{"compound": "InCo3Y3", "space_group": "Cmcm", "method": "GGA-PBEsol", "electronic density of states near the Fermi level (within about 0.4 eV) [states/eV per atom]": 0.938, "spin polarisation near the Fermi level [%]": -7.71, "maximum local spin moment [μ_B]": 0.481}
{"compound": "FeZn5Mg2Se4Te4", "space_group": "P3m1", "system": "middle pair", "method": "r²SCAN", "remark": "doubtful: the cells may differ in a second way, such as a distortion that only some of them made, so their differences needn't come from the stated change", "binding energy Eb of the defect pair (negative for attraction) [eV]": -0.089}
{"compound": "Ge6C", "space_group": "R3m", "system": "neutral germanium vacancy (site 2 of 12), 42-atom cell", "method": "r²SCAN", "mean radial displacement of the defect's first coordination shell (positive outward) [Å]": -0.459, "maximum host-atom displacement [Å]": 0.473}
{"compound": "Pd3Ag13", "space_group": "Amm2", "system": "Au substituting for Ag (site 4 of 7), 1 in 26", "method": "GGA-PBEsol", "electronic density of states near the Fermi level (within about 0.4 eV) [states/eV per atom]": 0.262}
{"compound": "Ir2Ni", "space_group": "Immm", "system": "(110) surface, 13.0 Å film", "method": "optB88-vdW", "electron work function [eV]": 5.50}
{"compound": "HgNi5", "space_group": "Cmmm", "method": "r²SCAN", "electronic density of states near the Fermi level (within about 0.4 eV) [states/eV per atom]": 1.127, "spin polarisation near the Fermi level [%]": -68.94, "maximum local spin moment [μ_B]": 0.696}
{"compound": "Co5Ti", "space_group": "Cmmm", "method": "LDA", "remark": "doubtful: it includes the strain energy of another functional's geometry", "formation energy from the elements [eV atom⁻¹]": -0.16}
{"compound": "Al2BAs3", "space_group": "Imm2", "system": "neutral native boron interstitial, 30-atom cell", "method": "HSE", "calculated widest gap in the density of states around EF [eV]": 1.013, "calculated gap between the highest occupied and lowest unoccupied levels [eV]": 0.000}
{"compound": "K2NiPbN6O12", "space_group": "Fm-3", "system": "neutral O vacancy, 44-atom cell", "method": "GGA-PBEsol", "net μ_spin per cell [μ_B]": 4, "maximum local spin moment [μ_B]": 1.353}
{"compound": "Cu3Li", "space_group": "R-3m", "method": "AM05", "volume per atom [Å³ per atom]": 11.5}
{"compound": "InAg2", "space_group": "Pnma", "system": "(001) surface, 13.2 Å film", "method": "HSE", "calculated VBM–CBM gap [eV]": 0.00}
{"compound": "TiRh2Sn", "space_group": "Immm", "method": "GGA-PBEsol", "electronic density of states near the Fermi level (within about 0.4 eV) [states/eV per atom]": 0.606, "VRH shear modulus G [GPa]": 78.88, "VRH Young's modulus [GPa]": 209.9, "Poisson's ratio νH in the Hill approximation": 0.331, "vL (polycrystal) [km/s]": 5.550, "transverse wave speed cT in a polycrystalline solid [km/s]": 2.790}
{"compound": "ZnIrMnTi", "space_group": "F-43m", "system": "(110) surface, 6.3 Å film", "method": "mBEEF", "remark": "doubtful", "electron work function [eV]": 4.58}
{"compound": "ZrLa3O", "space_group": "Pm-3m", "system": "neutral zirconium vacancy, 40-atom cell, from the pure elements", "method": "HSE", "remark": "doubtful: it includes the strain energy of another functional's geometry", "E_form [eV]": 0.28}
{"compound": "Co2RhMo", "space_group": "P3m1", "system": "(11-20) surface, 4.0 Å film", "method": "r²SCAN", "calculated VBM–CBM gap [eV]": 0.00}
{"compound": "Li2Ba2SbBi", "space_group": "P-6m2", "system": "As substituting for Bi, 1 in 4", "method": "HSE", "substitution energy E_sub [eV]": -0.27}